Simulation summary

When ZrHf2Se3S3 in Cm is calculated with rMS-RPBEl (remark: doubtful: it includes the strain energy of another functional's geometry), the E_mix (ref. ZrHf2Se6 and ZrHf2S6, both P-31m) is -0.426 meV per atom.